DFT results

Formula  Space group  Theory  Result
ordered Hf0.7Zr0.3  Immm  r2SCAN  states at the Fermi level per eV per atom of its element (Hf 5d) 0.94; states at the Fermi level per eV per atom of its element (Zr 4d) 0.88
LaIrCN  P4/nmm  r2SCAN  states at the Fermi level per eV per atom of its element (La 5d) 0.39; states at the Fermi level per eV per atom of its element (La 4f) 0.097; states at the Fermi level per eV per atom of its element (Ir 5d) 0.30; states at the Fermi level per eV per atom of its element (C 2p) 0.10; states at the Fermi level per eV per atom of its element (N 2p) 0.070
Ba2Cu3In  Fmmm  r2SCAN  volume 27.8 Å³ per atom
Zr2SnSb3  P-4m2  r2SCAN  interband ε2 (3 eV) 21; interband ε2 (5 eV) 12
NaSn(HPO4)F  Pnma  r2SCAN+rVV10  hole density of states mass 2.5 m_e; effective density of valence states at 300 K 9.9e+19 per cm³; distance to the next valence band 0.00 eV
C6H10CuN8O6  P-1  r2SCAN+rVV10  elastic constant (C44) 15.4 GPa; elastic constant (C55) 15.9 GPa; elastic constant (C66) 19.7 GPa; elastic constant (C14) 0.5 GPa; elastic constant (C15) 10.1 GPa; elastic constant (C16) 16.2 GPa
SrU(BO3)2  R-3  r2SCAN+U  mean electron effective mass 9.70 electron masses
MgV4S8  P-1  r2SCAN  electron mass (at 18° from the normal to the ac plane) 2.6 m_e; electron mass (at 25° from [101]) 6.1 m_e; electron mass (at 21° from c) 20 m_e
CaTe2O5  P21/c  r2SCAN  bulk over shear modulus 1.70; longitudinal sound speed 3.52 km/s; transverse sound speed 2.02 km/s; mean sound speed 2.25 km/s; Debye temperature 260 K; minimum lattice thermal conductivity 0.63 W/(m K)
Th6Mn23-type Y6Fe23  -  r2SCAN  mean Bader basin volume (Y) 16.2 Å³; mean Bader basin volume (Fe) 15.0 Å³
Sc4Rh3Ga  P4/mmm  r2SCAN  interband ε2 (0.5 eV) 65; interband ε2 (0.75 eV) 50; interband ε2 (1 eV) 47; interband ε2 (1.25 eV) 29; interband ε2 (1.5 eV) 21; interband ε2 (2 eV) 13
La5CoIrAu2  Cmc21  r2SCAN  field gradient Vzz (Co) 7.18 ×10²¹ V/m²; field gradient's asymmetry (Co) 0.26; quadrupole coupling size (Co) 73.0 MHz; highest NQR line (Co) 15.5 MHz